Calculated properties

compound	system	theory	remark	O 1s binding energy shift in the initial-state approximation, relative to the O mean in the pristine film [eV]	initial-state O 1s core-level binding energy shift relative to the same atom in the defect-free structure [eV]
amorphous indium gallium oxide with an atomic In:Ga ratio of 2:1	O atom (bonded to 1 In and 2 Ga; 3.28 Å from the defect) at an O vacancy holding one H (charge -1; as H on metal; the missing O was bonded to 2 In and 2 Ga; nearest metals In at 1.9 Å, Ga at 2.1 Å, In at 2.2 Å, Ga at 2.3 Å and Ga at 3.4 Å)	r2SCAN meta-GGA	not checked against measurements; a learned potential made the glass; it may ionize in a larger cell; metals trap two of the electrons, and in HSE06 such forms are almost never as stable as charge +1; includes a lasting rearrangement of the glass; without the cell's charged background, about 0.2 eV higher per unit of positive charge; with the core hole its sign may differ	-0.14	-0.10
amorphous In-Ga oxide (In:Ga = 1:2)	O atom (bonded to 3 Ga; 3.54 Å from the defect) at an O vacancy (charge +2; the missing O was bonded to 3 Ga; nearest metals Ga at 1.9 Å, Ga at 2.1 Å, Ga at 2.4 Å, Ga at 3.1 Å and In at 3.3 Å)	r2SCAN meta-GGA	not checked against measurements; a learned potential made the glass; without the cell's charged background, about 0.2 eV higher per unit of positive charge; with the core hole its sign may differ	-0.08	-0.09
non-crystalline In–Ga–Zn oxide with [In]:[Ga]:[Zn] = 3:2:1	O atom (bonded to 2 In and 1 Ga; 2.71 Å from the defect) at an O vacancy holding one H (charge -1; as H on metal; the missing O was bonded to 2 In and 2 Ga; nearest metals Ga at 1.6 Å, In at 2.1 Å, Ga at 2.2 Å, In at 2.8 Å and Zn at 3.4 Å)	r2SCAN meta-GGA	not checked against measurements; a learned potential made the glass; it may ionize in a larger cell; metals trap two of the electrons, and in HSE06 such forms are almost never as stable as charge +1; without the cell's charged background, about 0.2 eV higher per unit of positive charge; with the core hole its sign may differ	-0.12	0.09